Task: estimate the r²SCAN+rVV10 result for the ligand transfer O* + NbCl5 → O-NbCl4* + Cl*, which hands Cl to a top Si atom (originally bonded to 4 O) on amorphous SiO2 with 1.4 free OH per nm² (1.45 nm² cell) (remark: one patch of a glass that a learned potential made; the site is in a strained three-membered ring; the surface is metastable, as it has a lower form).
Answer: Cl-Si separation at the saddle point (bond formed in the reaction) 2.73 angstrom, Nb-O separation at the saddle point (bond formed in the reaction) 2.07 angstrom, interatomic Nb-Cl distance in the activated complex (bond cleaved by the reaction) 2.52 angstrom and lower bound on the barrier's imaginary frequency along the reaction coordinate at the transition state 161 cm^-1